Q: What does r²SCAN+rVV10 give for IrBa3 in P63/mcm?
A: The shear modulus is 5.2 GPa, the Young's modulus is 13.2 GPa, the Poisson ratio is 0.27, the density is 5.13 g/cm³, the hydrostatic bulk modulus is 9.2 GPa and the universal anisotropy index is 1.6.

Task: estimate the r2SCAN result for NiYP in P-6m2.
Answer: formation energy -1.33 eV/atom

Q: What does r2SCAN give for Sn2Bi2O7 in Cc?
A: The nearest neighbours (Sn–O) is 2.03 Å and the nearest neighbours (Bi–O) is 2.22 Å.

Task: estimate the r2SCAN result for Pt9Ca2Ba in R-3m.
Answer: mean Bader charge (Ba) 1.32 e, mean Bader charge (Ca) 1.44 e and mean Bader charge (Pt) -0.47 e

Q: What does r²SCAN+U give for Tl4MoF7 in C2/m?
A: The field gradient Vzz (Mo) is 6.94 ×10²¹ V/m², the field gradient's asymmetry (Mo) is 0.80, the quadrupole coupling size (Mo) is 3.69 MHz and the highest NQR line (Mo) is 1.01 MHz.

Task: estimate the r2SCAN result for In8Mn4Ca in I4/mmm.
Answer: site moments (Ca) -0.04 μB and site moments (Mn) 3.89 μB

Task: estimate the r2SCAN result for LaCu5Al7 in Imm2.
Answer: mean Bader charge (La) 1.19 e, mean Bader charge (Cu) -1.09 e and mean Bader charge (Al) 0.62 e

Q: What does r2SCAN give for Cr8WTa3 in P3m1?
A: The states at the Fermi level is 0.93 per eV per atom.